DFT results

At the PBEsol level, Pt2B (Pnnm, orthorhombic) shows an E_form of -0.3 eV/atom.
At the r2SCAN+D4 level, Ga2AlBP4 (Amm2) (-4.5% uniaxial strain along [010]) (remark: without LO-TO splitting) shows an ω_max(Γ) of 660 1/cm.
According to HSE06, ZnAgAsSe4 (I-4, tetragonal) has a calculated energy gap of 1.7 eV.
At the GW (G0W0@PBEsol) level, B3As2Sb (I-4m2, tetragonal) shows a calculated direct band gap of 1.407 eV.
At the r²SCAN level, RuNi (P4/mmm, tetragonal) shows an atomic volume of 12 Å³ per atom.
At the PBEsol+SOC level, ordered Hf0.5Ti0.5Ag (P4mm, tetragonal) shows a D(E) averaged from about 0.2 eV below to about 0.2 eV above EF of 0.583 states/eV per atom and an average vF of 4.089 10⁵ m/s.
At the MACE-MPA-0 (machine-learned potential) level, SnBi12O20 (I23, cubic) (remark: without LO-TO splitting) shows an ω_max(Γ) of 577 1/cm.
At the HSE06 level, Ga4NP2As (I-42m) (+5.4% shear strain between [110] and [001]) shows an average nearest-neighbor distance ⟨dNN⟩ of 2.132 Å, a min. N–1NN distance of 1.980 Å and a longest center-to-vertex distance in the N coordination polyhedron of 2.019 Å.